At the PBE0-1/3 level, 10H-SiC (P3m1) shows a calculated smallest valence-to-conduction band gap at the same k-point of 5.512 eV. As measured, SiC (cubic, F-43m) has a smallest direct gap of 6.0 eV (300 K).

At the optB88-vdW level, tetragonal SnTa2 (I4/mmm) shows a formation energy of 0.02 eV per atom.

According to PBEsol+SOC, tetragonal iron(III) tantalate (I-4m2) has a magnetization M of 0.00 μB/atom.

At the GGA-PBEsol level, Cd2Zn2TeS3 (Cm) shows an isotropic shear modulus μ (Hill approximation) of 22.22 GPa, an isotropic Young's modulus in the Voigt–Reuss–Hill (VRH) scheme of 59.42 GPa, a ν_H of 0.337, a longitudinal acoustic velocity (polycrystalline average) of 4.233 km/s and a transverse acoustic velocity v_T in polycrystalline form of 2.100 km/s.

According to GGA-PBEsol, trigonal AsCsGaH (P3m1) has a minimum optical phonon frequency ω_min at the Γ point (imaginary modes negative) of 66.36 cm^-1.

According to WC, rhombohedral GaO3Sc (R-3c) has a V/N of 10.5 A^3/atom.

According to r²SCAN, cubic CuGaRhTi (F-43m) (+2.4% (111) biaxial strain, out-of-plane dimension fixed) has a mean nearest-neighbour distance of 2.601 Å, a shortest Ga–neighbor distance in the first coordination shell of 2.589 Å and a distance from gallium to the furthest atom in its first coordination sphere of 2.682 Å.

At the GGA-PBEsol level, hexagonal BaBiLi (P-6m2) shows a compression modulus of 29 GPa.